At the DFT-r2SCAN level, tetragonal Mn<sub>3</sub>Ge in I4/mmm, tetragonal shows a largest local moment of 3.60 μ_B, a net magnetization of 0.27 T, an unsigned degree of spin polarisation at E<sub>F</sub> of 57 % and an energy of the lowest non-ferromagnetic order relative to the ferromagnetic state of -153 meV per magnetic atom. Experiment gives it an ordered moment of 1.7 μB (D0_22, for Mn, 298 K, composition Mn3.4Ge, site II, alternative solution) and a saturation magnetisation of 0.09 T (D0_22, 298 K).
According to r²SCAN+U, Ba4Cu3O6F2 in I4/mmm has a largest local moment of 0.59 μ_B and a net magnetization of 0.00 T.
According to DFT-r2SCAN, triclinic KAg<sub>23</sub>GdAl<sub>7</sub>F<sub>48</sub> in P1, triclinic (remark: the magnetic order is undecided) has a largest local moment of 6.82 μ_B, a net magnetization of 0.08 T and an energy of the lowest non-ferromagnetic order relative to the ferromagnetic state of 0.0 meV per magnetic atom.
At the r²SCAN+rVV10 level, Gd4IrTe3 in P21/m shows a largest local moment of 7.15 μ_B, a net magnetization of 0.77 T, an unsigned degree of spin polarisation at E<sub>F</sub> of 17 % and an energy of the lowest non-ferromagnetic order relative to the ferromagnetic state of -13 meV per magnetic atom.
According to DFT-PBEsol, trigonal CsCr<sub>6</sub>Te<sub>8</sub> in P-3, trigonal (remark: the magnetic order is undecided) has a largest local moment of 2.94 μ_B, a net magnetization of 0.00 T, an unsigned degree of spin polarisation at E<sub>F</sub> of 0.00 % and an energy of the lowest non-ferromagnetic order relative to the ferromagnetic state of -53 meV per magnetic atom.
At the DFT-r2SCAN level, tetragonal Ac<sub>2</sub>CuO<sub>4</sub> in I4/mmm, tetragonal shows a largest local moment of 0.50 μ_B, a net magnetization of 0.00 T and an energy of the lowest non-ferromagnetic order relative to the ferromagnetic state of -98 meV per magnetic atom.
At the DFT-r2SCAN level, cubic Fe<sub>2</sub>TaSi in Fm-3m, cubic shows a largest local moment of 1.34 μ_B, a net magnetization of 0.00 T, an unsigned degree of spin polarisation at E<sub>F</sub> of 0.00 % and an energy of the lowest non-ferromagnetic order relative to the ferromagnetic state of -92 meV per magnetic atom.
At the r²SCAN+rVV10 level, orthorhombic ThRu<sub>2</sub>Si in Cmcm, orthorhombic shows a largest local moment of 0.24 μ_B, a net magnetization of 0.00 T, an unsigned degree of spin polarisation at E<sub>F</sub> of 0.00 % and an energy of the lowest non-ferromagnetic order relative to the ferromagnetic state of -7 meV per magnetic atom.
At the DFT-r2SCAN level, tetragonal Ba<sub>2</sub>YRe<sub>2</sub>Co<sub>2</sub>Si<sub>4</sub> in I-4m2, tetragonal shows a largest local moment of 0.78 μ_B, a net magnetization of 0.00 T, an unsigned degree of spin polarisation at E<sub>F</sub> of 0.00 % and an energy of the lowest non-ferromagnetic order relative to the ferromagnetic state of -18.7 meV per magnetic atom.
According to SCAN, trigonal Ir<sub>3</sub>O in P-3, trigonal (remark: the magnetic order is undecided) has a largest local moment of 0.10 μ_B, a net magnetization of 0.09 T, an unsigned degree of spin polarisation at E<sub>F</sub> of 16 % and an energy of the lowest non-ferromagnetic order relative to the ferromagnetic state of 3 meV per magnetic atom.
According to DFT-r2SCAN, triclinic Sr<sub>8</sub>Ca<sub>8</sub>Y<sub>7</sub>Ru<sub>8</sub>AsO<sub>48</sub> in P1, triclinic has a largest local moment of 1.60 μ_B, a net magnetization of 0.00 T and an energy of the lowest non-ferromagnetic order relative to the ferromagnetic state of -28.7 meV per magnetic atom.
According to DFT-r2SCAN, orthorhombic RbMn<sub>7</sub>Ge<sub>2</sub> in Cmcm, orthorhombic (remark: the magnetic order is undecided) has a largest local moment of 3.84 μ_B, a net magnetization of 0.00 T and an unsigned degree of spin polarisation at E<sub>F</sub> of 0.00 %.
According to DFT-r2SCAN, rhombohedral CoCu<sub>3</sub>Be<sub>8</sub> in R3m, rhombohedral has a largest local moment of 1.19 μ_B, a net magnetization of 0.00 T, an unsigned degree of spin polarisation at E<sub>F</sub> of 0.00 % and an energy of the lowest non-ferromagnetic order relative to the ferromagnetic state of -25 meV per magnetic atom.
According to DFT-r2SCAN, tetragonal CsTh<sub>2</sub>Te<sub>3</sub> in P4/mmm, tetragonal (remark: the magnetic order is undecided) has a largest local moment of 0.16 μ_B, a net magnetization of 0.04 T, an unsigned degree of spin polarisation at E<sub>F</sub> of 36 % and an energy of the lowest non-ferromagnetic order relative to the ferromagnetic state of 0.0 meV per magnetic atom.
According to r²SCAN+rVV10, cubic KTcO<sub>3</sub> in Pm-3m, cubic has a largest local moment of 0.69 μ_B, a net magnetization of 0.00 T, an unsigned degree of spin polarisation at E<sub>F</sub> of 0.00 % and an energy of the lowest non-ferromagnetic order relative to the ferromagnetic state of -29 meV per magnetic atom.
At the DFT-r2SCAN level, monoclinic LiNi<sub>7</sub>Mo<sub>8</sub>O<sub>32</sub> in Pm, monoclinic shows a largest local moment of 1.64 μ_B, a net magnetization of 0.00 T and an energy of the lowest non-ferromagnetic order relative to the ferromagnetic state of -4 meV per magnetic atom.